Computed values

Crystal & Symmetry & System & Method & Remark & Result & measured \\
\hline
Heusler ScPd₂Al & - & (110) slab, 8.9-Å-thick slab & vdW-DF-cx & doubtful: it includes the strain energy of another functional's geometry & surface energy γ 1.67 J/m2 & - \\
L12 NbRu₃ & - & point defect Au_Ru, site fraction 1/24 & PET-MAD-S 1.6 (machine-learned potential) & - & substitutional energy -0.13 eV & - \\
Zr₂TiCu & - & slab model of the (110) surface, about 11 Å thick, with gold in place of the outermost copper & r2SCAN & - & work function φ 4.05 eV & - \\
CsK₅S₆ & Amm2 & - & PBEsol & - & formation energy -0.95 eV atom⁻¹ & - \\
InGa₆P₇ & P1 & point defect Ge_Ga (site 2 of 3), site fraction 1/12 & r²SCAN+SOC & - & calculated largest eigenvalue gap in the neighborhood of the Fermi level 1.429 eV; calculated energy of the lowest unoccupied state relative to the highest occupied state 0.000 eV & - \\
TiNbMoAl & P4mm & - & PBEsol & - & formation energy -0.28 eV atom⁻¹ & - \\
Cs₂PdH₂ & I4/mmm & - & LDA & - & calculated largest eigenvalue gap in the neighborhood of the Fermi level 1.205 eV; calculated energy of the lowest unoccupied state relative to the highest occupied state 1.205 eV & - \\
Sc₃GeS₂ & Immm & (001) slab, 22.3-Å-thick slab & HSE06 & - & work function φ 2.49 eV & - \\
SrSnO₃ & Cmcm & point defect Si_Sn, site fraction 1/6 & r2SCAN & - & substitutional energy -1.52 eV & - \\
In₇P₂Sb₅ & P1 & point defect S_Sb (site 5 of 5), site fraction 1/10 & HSE06 & doubtful: it includes the strain energy of another functional's geometry & substitutional energy 0.05 eV & - \\
Zn2Pt16Si9 & P1 & close pair & r2SCAN & - & D(E) averaged from about 0.4 eV below to about 0.4 eV above EF 0.211 states/eV per atom & - \\
LiAcSbH & P3m1 & neutral point defect V_Sb, 32-atom supercell, elemental reference states & HSE06 & doubtful: it includes the strain energy of another functional's geometry & E_form 4.08 eV & - \\
WMoGeSi₃ & P4/mmm & point defect Ta_W (next to 2 Ge and 8 Si), site fraction 1/8 & r²SCAN+rVV10 & - & D(E) averaged from about 0.4 eV below to about 0.4 eV above EF 0.160 states/eV per atom & - \\
SrCuBiS₃ & P2₁/m & (010) slab, 7.9-Å-thick slab & PBEsol+D3(BJ) & - & electron affinity (EA) 3.16 eV & - \\
TiIrO₄ & I4₁md & (110) slab, 9.3-Å-thick slab & HSE12s & - & calculated bandgap energy 0.44 eV & - \\
LaAlO₃ & I4/mcm & point defect Ba_La, 25% Ba-doped & SG4 & - & calculated largest eigenvalue gap in the neighborhood of the Fermi level 3.747 eV; calculated energy of the lowest unoccupied state relative to the highest occupied state 0.000 eV & undoped LaAlO3 (perovskite): band gap = 5.6 eV (d-state bandgap) \\
In₅P₂Sb₃ & Immm & (010) slab, 11.5-Å-thick slab & HSE06 & doubtful: it includes the strain energy of another functional's geometry & surface energy γ 0.18 J/m2 & - \\
Sn₃Ge₂SiN₈ & R3m & neutral point defect V_N (site 4 of 4), cell size N_atoms = 56 & HSE06 & - & calculated largest eigenvalue gap in the neighborhood of the Fermi level 0.882 eV; calculated energy of the lowest unoccupied state relative to the highest occupied state 0.159 eV; largest single-site spin moment (m_max) 0.117 μ_B & - \\
Mg₂Cd₃S₄Se & R3m & (112̄0) slab, 8.2-Å-thick slab & HSE06 & - & electron affinity (EA) 3.62 eV & - \\
V₂Al & I4/mmm & neutral antisite vanadium on the Al sublattice, 27-atom supercell, Al-rich conditions & HSE06 & doubtful: it includes the strain energy of another functional's geometry & E_form 1.28 eV & - \\
L12 Pd₃Sn & - & (311) slab, 4.8-Å-thick slab & PBEsol & - & surface energy γ 1.61 J/m2 & - \\
FeCoAl₂ & Pmma & point defect Ge_Al (next to 2 Co and 6 Fe), site fraction 1/16 & PBEsol+DMFT & doubtful: the result may owe much to the strain of another method's geometry & largest local d moment surviving at long times in the paramagnet 0.816 μ_B; maximum equal-time d-shell moment 1.806 μ_B & - \\
Ba₃Zn₄Ge₂ & C2/m & (110) slab, 4.1-Å-thick slab & r²SCAN+SOC & doubtful: it includes the strain energy of another functional's geometry & surface energy γ 0.60 J/m2 & - \\
Ca₃Ni₂Sn₄ & C2/m & (010) slab, 4.6-Å-thick slab & r2SCAN & - & calculated bandgap energy 0.00 eV & - \\
PdNi2Si4 & R-3m & - & r2SCAN & - & cell length a 3.671 angstrom; length of lattice vector c 24.41 angstrom; calculated density 5.878 g/cm³; average distance from each atom to its closest neighbor 2.326 angstrom; closest atom–atom distance 2.266 angstrom & - \\
MgCd₃S₂Te₂ & Cm & (010) slab, 10.9-Å-thick slab & r2SCAN & - & VBM depth below vacuum 5.88 eV & - \\
BaSr₂Ca₄ & P3m1 & - & PBEsol & - & K0 14 GPa & - \\
SrCaCo4N4 & I422 & - & PBEsol+DMFT & - & largest local d moment surviving at long times in the paramagnet 0.094 μ_B; maximum equal-time d-shell moment 1.502 μ_B; mass enhancement m*/m 1.353 & - \\
SrGaN & P4/nmm & (100) slab, 7.5-Å-thick slab & HSE06 & doubtful: this k-mesh is coarse for a metal & work function φ 2.25 eV & - \\
CsVSSe2 & P-1 & (100) surface, 10.9 Å film & SOGGA & - & largest single-site spin moment (m_max) 0.909 μ_B & - \\
TiWN₂ & P3m1 & (112̄0) slab, 7.6-Å-thick slab & r²SCAN+D3(BJ) & - & surface energy γ 1.59 J/m2 & - \\
Pb2CdSe3 & P-3m1 & (10-10) surface, 3.6 Å film & HSE12 & - & VBM depth below vacuum 5.00 eV & - \\